Formula & Space group & Functional & Remark & Excess enthalpy over a mechanical mixture of Cmmm Ru2RhNiAl4 and Cmmm Ru2RhCoAl4 [meV per atom] \\
\hline
Ru4Rh2CoNiAl8 & Cmmm & PBE & doubtful: it includes the strain energy of another functional's geometry & 0.994 \\